Simulation summary

Crystal & System & Functional & Remark & Result \\
\hline
α-cristobalite SiO2(101) surface with 4.9 single silanol groups/nm² & reaction O-H* + AlH3(NEtMe2) → O-AlH2(NEtMe2)* + H2 (first ligand exchange), A_cell = 1.63 nm² & r2SCAN+rVV10 & - & top of the slab's occupied states referenced to vacuum before the step -8.31 eV; vacuum-referenced LUMO level of the slab prior to the reaction -1.60 eV; change in the supercell dipole moment along the outward surface normal from the pre-reaction surface to the TS 0.25 e Å \\
β-Si3N4(0001) with 6.0 F and 6.0 NH per nm² & etch step (*N)2SiF2 + COF2(g) → (*N)SiF3 + *N(COF) (COF2 breaking the Si-N back bond; once the site has reacted with 1 HF; the site also has a dative bond to *NH2), 1.50 nm² cell & r2SCAN+rVV10 & one edge is a state of the slab's back & highest occupied orbital energy of the initial slab on the absolute vacuum scale -6.47 eV; E_LUMO − E_vac of the slab before reaction -1.86 eV \\
Si0.5Ge0.5(100)-(2×1), with one F on each dimer atom & etch step F2(g) → F (on a further Si) + F (on the site's neighbour Ge and a further Ge), with the surface's Ge-Ge parted (the first reaction of F2 near the Si-Ge back bond of (*Ge)2(*GeF)SiF), at a site with one Si that starts bonded to F at 1.59, Ge at 2.38, Ge at 2.39 and Ge at 2.46 Å, 1.22 nm² cell & r2SCAN+rVV10 & its k-points omit Γ, so the gap may be too wide; one random arrangement of the alloy & highest occupied orbital energy of the initial slab on the absolute vacuum scale -7.05 eV; E_LUMO − E_vac of the slab before reaction -5.64 eV \\
F-terminated Si(110) (one F per surface Si atom) & etch step (*Si)SiF3 + F2(g) → *SiF + SiF4(g) (F2 breaking the last Si-Si back bond; once the site has reacted with 2 F2), A_cell = 1.25 nm² & r2SCAN+rVV10 & its k-points omit Γ, so the gap may be too wide & highest occupied orbital energy of the initial slab on the absolute vacuum scale -7.05 eV; E_LUMO − E_vac of the slab before reaction -5.03 eV \\
H-terminated Ge(111) (one H per surface Ge atom) & etch step (*Ge)SiI3 → *GeI + SiI2(g) (SiI2 leaving), A_cell = 1.25 nm² & r2SCAN+rVV10 & its k-points omit Γ, so the gap may be too wide & highest occupied orbital energy of the initial slab on the absolute vacuum scale -4.91 eV; E_LUMO − E_vac of the slab before reaction -3.42 eV; vacuum-aligned highest occupied level of the product slab, free of gaseous products -4.95 eV; slab LUMO energy vs. vacuum after reaction, with any gas-phase product removed -3.46 eV \\